Calculations on Be on Al's site in α-AlF3 (R-3c) (in the growth that favours it most, with chemical potentials relative to the elements of -8.34 eV for Be and -12.23 eV for Al) with r²SCAN with HSE06 band edges (remark: not checked against measurements) yield an E_form at the VBM (q = -1) of 5.29 eV and a defect formation energy E^f for a mid-gap Fermi level of 0.04 eV. With DFT-HSE06, we obtain for the point defect In_{C} in 4H-SiC (Wyckoff position 2b, coordinated by 4 Si at an average distance of 1.88 Å, chemical potentials referenced to the elemental phases (Δμi = 0)) (remark: not checked against measurements) an E_form at the VBM (q = 0) of 9.86 eV and an E_form at the VBM (q = -1) of 11.90 eV. With r²SCAN with HSE06 band edges, we obtain for the point defect Mo_{Ga} in GaAs (under the most favourable growth conditions for the dopant, Δμ_Mo = -0.36 eV and Δμ_Ga = -0.65 eV relative to the elemental phases) (remark: not checked against measurements) an E_form at the VBM (q = +1) of 1.62 eV, an E_form at the VBM (q = 0) of 2.58 eV, an E_form at the VBM (q = -1) of 3.63 eV, an E_form at the VBM (q = -2) of 5.50 eV and a defect formation energy E^f for a mid-gap Fermi level of 2.30 eV. With r²SCAN with HSE06 band edges, we obtain for interstitial Pd in bixbyite In2O3 (Ia-3) (in the growth that favours it most, with chemical potentials relative to the elements of 0 eV for Pd) (remark: a lower state may be missing; not checked against measurements) an E_form at the VBM (q = +2) of -0.67 eV, an E_form at the VBM (q = +1) of 1.34 eV, an E_form at the VBM (q = 0) of 3.88 eV and a defect formation energy E^f for a mid-gap Fermi level of 1.94 eV. With r²SCAN with HSE06 band edges, we obtain for the point defect Au_{Zr} in polar orthorhombic ZrO2 (under the most favourable growth conditions for the dopant, Δμ_Au = 0 eV and Δμ_Zr = -8.99 eV relative to the elemental phases) (remark: not checked against measurements) an E_form at the VBM (q = +1) of 2.15 eV, an E_form at the VBM (q = 0) of 3.55 eV, an E_form at the VBM (q = -1) of 5.13 eV, an E_form at the VBM (q = -2) of 8.12 eV, an E_form at the VBM (q = -3) of 11.48 eV and a defect formation energy E^f for a mid-gap Fermi level of 2.39 eV. With r²SCAN with HSE06 band edges, we obtain for Mn on Al's site in wurtzite AlN (P63mc) (in the growth that favours it most, with chemical potentials relative to the elements of -0.36 eV for Mn and -2.23 eV for Al) (remark: not checked against measurements) an E_form at the VBM (q = +2) of -1.60 eV, an E_form at the VBM (q = +1) of -0.41 eV, an E_form at the VBM (q = 0) of 1.40 eV, an E_form at the VBM (q = -1) of 4.09 eV, an E_form at the VBM (q = -2) of 10.28 eV and a defect formation energy E^f for a mid-gap Fermi level of 1.29 eV. Calculations on the point defect Fe_{Zn} in ZnSe (under the most favourable growth conditions for the dopant, Δμ_Fe = -0.28 eV and Δμ_Zn = -1.15 eV relative to the elemental phases) with r²SCAN with HSE06 band edges (remark: not checked against measurements) yield an E_form at the VBM (q = +1) of -0.43 eV, an E_form at the VBM (q = 0) of 0.33 eV, an E_form at the VBM (q = -1) of 2.71 eV and a defect formation energy E^f for a mid-gap Fermi level of 0.33 eV. Calculations on the point defect Er_{Mo} in 2H-MoS2 (under the most favourable growth conditions for the dopant, Δμ_Er = -5.88 eV and Δμ_Mo = -2.92 eV relative to the elemental phases) with r²SCAN+rVV10 with HSE06 band edges (remark: the guest's 4f shell is frozen; not checked against measurements) yield an E_form at the VBM (q = 0) of 3.71 eV, an E_form at the VBM (q = -1) of 3.88 eV, an E_form at the VBM (q = -2) of 4.79 eV and a defect formation energy E^f for a mid-gap Fermi level of 3.14 eV. With r²SCAN with HSE06 band edges, we obtain for the point defect Gd_{Si} in ordered Ge0.25Si0.75 (P-4m2, #115) (an ordered alloy, on the 2g site with 2 Si + 2 Ge neighbours at a mean 2.38 Å, with chemical potentials relative to the elements of 0 eV for Gd and 0 eV for Si) (remark: not converged with the cell's size; the guest's 4f shell is frozen; not checked against measurements) an E_form at the VBM (q = +1) of 1.81 eV, an E_form at the VBM (q = 0) of 2.10 eV, an E_form at the VBM (q = -1) of 2.65 eV and a defect formation energy E^f for a mid-gap Fermi level of 2.10 eV. Calculations on the point defect Sn_{Al} in CuAu-ordered Ga0.5Al0.5As (chemically ordered alloy, growth conditions giving the lowest formation energy, Δμ(Sn) = -0.14 eV, Δμ(Al) = -1.24 eV with respect to elemental Sn and Al) with r²SCAN with HSE06 band edges (remark: not checked against measurements) yield an E_form at the VBM (q = +1) of -0.67 eV, an E_form at the VBM (q = -1) of 3.30 eV and a defect formation energy E^f for a mid-gap Fermi level of 0.25 eV. Calculations on C on O's site in HfZrO4 (P-1) (an ordered alloy, on the 2i site with 1 Hf + 2 Zr + 1 O neighbours at a mean 2.20 Å, with the pure elements as reservoirs) with DFT-HSE06 (remark: an unsure finite-size correction; not checked against measurements) yield an E_form at the VBM (q = +6) of -7.21 eV. With r²SCAN with HSE06 band edges, we obtain for the point defect Li_{i} in zinc-blende BP (dopant-favourable growth limit, μ_Li − μ_Li(elemental) = -0.83 eV) (remark: a lower state may be missing; not checked against measurements) an E_form at the VBM (q = +1) of 1.02 eV and a defect formation energy E^f for a mid-gap Fermi level of 2.00 eV.